First-principles data

* Y6Si2SbTe3 in P-1, gallium substituting for silicon, 1 of 6 replaced: HSE06 (remark: doubtful: it includes the strain energy of another functional's geometry) ΔE_sub 0.87 eV
* ordered GaP0.875As0.125 in P3m1, zinc substituting for gallium (site 6 of 8), 1 of 24 replaced: r2SCAN-L (remark: doubtful: it includes the strain energy of another functional's geometry) ΔE_sub 0.77 eV